- Cl-decorated interface (7.1 Cl/nm²) between two (110)-oriented C11b MoSi2 crystals, listed in order from bottom to top, close-packed rows aligned in plane: r²SCAN (remark: an idealized interface) mean Bader charge of the interlayer's Cl atoms -0.68 e, nearest-neighbour Cl–Si spacing (minimum) 2.33 Å, nearest-neighbour Cl–Mo spacing (minimum) 2.53 Å
- hcp Ru(0001) / 7.1 Cl atoms per nm² / fcc Rh(111) junction, from bottom to top, strain no more than 0.3%, close-packed rows aligned: r²SCAN (remark: an idealized interface) mean Bader charge of the interlayer's Cl atoms -0.46 e, nearest-neighbour Cl–Ru spacing (minimum) 2.41 Å, nearest-neighbour Cl–Rh spacing (minimum) 2.37 Å
- bcc Mo(110)/Cl (3.6 atoms/nm²)/bcc Mo(110) interface, listed in order from bottom to top, close-packed rows aligned in plane: r²SCAN (remark: an idealized interface) mean Bader charge of the interlayer's Cl atoms -0.78 e, nearest-neighbour Cl–Mo spacing (minimum) 2.41 Å
- junction of two fcc Rh(111) electrodes with 7.1 Cl atoms per nm² between them, listed bottom first, close-packed rows parallel across the junction, the two leads twinned: r²SCAN (remark: an idealized interface) mean Bader charge of the interlayer's Cl atoms -0.41 e, nearest-neighbour Cl–Rh spacing (minimum) 2.32 Å